First-principles data

SnO2 (P42/mnm) with Nb on 4.17% of the Sn sites (1.1×10²¹ cm⁻³), periodic array of neutral dopants, at the undoped r2SCAN lattice, no spin-orbit coupling / LAK on r²SCAN geometries (remark: not checked against measurements; dopant states pin the Fermi level, so the carrier count is an estimate) / mean energy of the minority-spin Nb d level in the conduction band (above the valence band edge): 4.69 eV / bottom of the minority-spin Nb d level in the conduction band (above the valence band edge): 4.33 eV / top of the minority-spin Nb d level in the conduction band (above the valence band edge): 5.01 eV / minority-spin Nb d-level occupancy in the CB: 0.0 % / share on Nb of the minority-spin Nb d level in the conduction band: 63 %